zincblende SiC, H–vacancy complex (H(i)–V(Si)), 3C structure, defect charge 0, electron spin 3/2, nearly C3v-symmetric
functional: PBEsol on HSE06 geometries
remark: a state with opposed spins is lower; not HSE06's ground state
total net spin on carbon atoms: 2.69 electrons
total net spin on hydrogen atoms: 0.09 electrons
total net spin on silicon atoms: 0.22 electrons